## Sc4InSnC2 (space group P-6m2)
SevenNet-l3i5 (machine-learned potential) results
heat of formation: -0.6 eV atom⁻¹

## TaTi3V2Cu2 (space group Pmm2)
PBEsol results
heat of formation: 0.0 eV atom⁻¹

## MnS2 (space group R-3m)
rVV10 results
net spin moment: 1.0 μB/atom

## Na2SiS3 (space group Cmc21)
r2SCAN results
electron band mass: 0.78 m0

## BaCuSn2 (space group R-3m)
GAM results
DOS within ~0.2 eV of EF: 0.449 states/eV per atom
avg. Fermi velocity vF: 6.267 10⁵ m/s

## Cu2CdTiS2Se2 (space group Fmm2)
HSE06 results
calculated density: 4.814 g/cc
mean nearest-neighbor separation: 2.356 angstrom
lattice parameter a: 8.011 angstrom
b-axis lattice constant: 8.003 angstrom
c: 10.96 angstrom
average distance from the Cd site to its 4 nearest neighbors: 2.599 angstrom

## Zr6PtSb2 (space group P-62m), +3.6% equibiaxial strain in (11-20), other strain components zero
r2SCAN+SOC results
DOS within ~0.2 eV of EF: 0.700 states/eV per atom
E_strain: 45.32 meV/atom
mean in-plane stress σ∥ (positive = tensile): 8.473 GPa

## NiAu (space group R-3m)
PBEsol results
DOS within ~0.4 eV of EF: 1.325 states/eV per atom
spin polarisation in the vicinity of the Fermi level: -44.70 %
maximum zone-centre vibrational frequency of the computational cell: 249.1 cm⁻¹
largest atomic spin magnetic moment: 0.414 Bohr magnetons

## NaInS2 (space group R-3m)
PET-OMat-S (machine-learned potential) results
average lattice thermal conductivity at 300 K: 2.060 W/m-K
in-plane (⊥ c) lattice thermal conductivity at 300 K: 2.426 W/m-K
lattice thermal conductivity parallel to c (300 K): 1.326 W/m-K
orientation-averaged phonon thermal conductivity at 300 K for isotopically pure material: 2.062 W/m-K

## Ti2PtPdGa2 (space group P-6m2)
HSE06 results
K0: 168 GPa

## V3S2 (space group I4/mmm), under 3 GPa pressure
HSE06+D3(BJ) results
DOS within ~0.2 eV of EF: 0.345 states/eV per atom

## MgVO3 (space group Cmcm), ε_biax = +1.6% in the (100) plane
HSE06 results
largest atomic spin magnetic moment: 0.790 Bohr magnetons
E_strain: 6.110 meV/atom
mean in-plane stress σ∥ (positive = tensile): 4.339 GPa

## AlInGaBAs4 (space group Pm), under 3 GPa pressure
HSE06 results
cell volume per atom: 21 Å^3/atom

## Sr2ZnSe2F2 (space group P-4m2), cell parameters taken from Sr2ZnTe2F2
PBEsol results
minimum optical phonon frequency ω_min at the Γ point (imaginary modes negative): 45.38 cm⁻¹

## Ga2SeSTe (space group Cc)
PBEsol results
remark: without LO-TO splitting
highest optical phonon frequency at Γ: 352 cm⁻¹

## Cd2Hg5Te7 (space group R3m)
PBEsol results
K0: 42 GPa